{"compound": "Pd (111) deposited on In4Sn3O12 (001)", "method": "r²SCAN+rVV10", "remark": "this method failed a lab check: work of separation", "work of separation [J/m²]": 1.56}
{"compound": "Co2MnSi (211) deposited on LaCuOS (101)", "method": "r²SCAN+rVV10", "remark": "this method failed a lab check: work of separation", "work of separation [J/m²]": 1.95}